Simulation summary

boron nitride (BN) [F-43m], Si–vacancy defect pair (Si_B–V_B), charge 0, spin 1, about Cs symmetry, nucleus: B with 4 N at 1.51 to 1.58 Å, 4.1 Å from the atom with the most spin, mean of 2 alike
functional: HSE06
remark: in a test radical the isotropic part was over 25% off the all-electron value
isotropic hyperfine parameter a for ¹¹B: -6.49 MHz
¹¹B anisotropic hyperfine constant b (A∥ = a + 2b): 1.26 MHz